{"formula": "Rb2PdBr3I", "sg": "Amm2", "xc": "GGA-PBEsol", "θ_D from elastic constants [K]": 122.4}
{"formula": "Ti4Au4AlIn3", "sg": "Imm2", "xc": "r²SCAN", "θ_D from elastic constants [K]": 276.2}
{"formula": "ScMnGe", "sg": "Pnma", "xc": "MACE-MPA-0 (machine-learned potential)", "remark": "not the ground state", "θ_D from elastic constants [K]": 396.2}
{"formula": "MnRuNiGa", "sg": "F-43m", "xc": "GGA-PBEsol", "θ_D from elastic constants [K]": 430.5}
{"formula": "K2TlAgH4", "sg": "Imm2", "xc": "PET-MAD-S 1.6 (machine-learned potential)", "θ_D from elastic constants [K]": 243.2}
{"formula": "Pd8AuSn2", "sg": "Immm", "xc": "GGA-PBEsol", "θ_D from elastic constants [K]": 257.1}
{"formula": "Sc2Al3Si2", "sg": "C2/m", "xc": "SevenNet-0 (machine-learned potential)", "θ_D from elastic constants [K]": 391.4}
{"formula": "Zr2AuB2", "sg": "Cmmm", "xc": "GGA-PBEsol", "θ_D from elastic constants [K]": 389.2}
{"formula": "InAl5PAs5", "sg": "Cm", "xc": "GFN1-xTB (tight binding)", "θ_D from elastic constants [K]": 291.2}
{"formula": "InGa2AlO6", "sg": "C2/c", "xc": "GGA-PBEsol", "θ_D from elastic constants [K]": 536.5}
{"formula": "AlGeO3", "sg": "P-31m", "xc": "GGA-PBEsol", "θ_D from elastic constants [K]": 601.3}
{"formula": "Ag2CdSiSeTe3", "sg": "Cm", "xc": "GGA-PBEsol", "θ_D from elastic constants [K]": 174.0}
{"formula": "Nb3Ir5", "sg": "Amm2", "xc": "r²SCAN", "θ_D from elastic constants [K]": 391.4}
{"formula": "BaTa2Se3S3", "sg": "Cm", "xc": "PET-MAD-S 1.6 (machine-learned potential)", "θ_D from elastic constants [K]": 184.4}
{"formula": "Y4Si3GeO14", "sg": "P2_1", "xc": "HSE", "θ_D from elastic constants [K]": 562.3}
{"formula": "Cu6Ag4ZnCd", "sg": "Amm2", "xc": "MACE-MPA-0 (machine-learned potential)", "θ_D from elastic constants [K]": 232.1}
{"formula": "Na2ScSbS4", "sg": "P2/m", "xc": "GGA-PBEsol", "θ_D from elastic constants [K]": 368.4}
{"formula": "La2PTe", "sg": "Pmmn", "xc": "PET-OMAD-S (machine-learned potential)", "θ_D from elastic constants [K]": 222.1}
{"formula": "Cs4Pd2Te3Se", "sg": "Pm", "xc": "MACE-MPA-0 (machine-learned potential)", "θ_D from elastic constants [K]": 104.1}
{"formula": "sodium thioarsenate (Na3AsS4)", "sg": "Pmn2_1", "xc": "PET-OMAD-S (machine-learned potential)", "θ_D from elastic constants [K]": 177.0}
{"formula": "TaIr2Ga", "sg": "I4/mmm", "xc": "GGA-PBEsol", "θ_D from elastic constants [K]": 304.8}
{"formula": "Cu2PtNiAl4", "sg": "P4/mmm", "xc": "r²SCAN", "θ_D from elastic constants [K]": 400.0}
{"formula": "BeSiP2", "sg": "Pmn21", "xc": "r²SCAN", "θ_D from elastic constants [K]": 701.5}
{"formula": "GaAl3PSb3", "sg": "R3m", "xc": "GGA-PBEsol", "θ_D from elastic constants [K]": 294.9}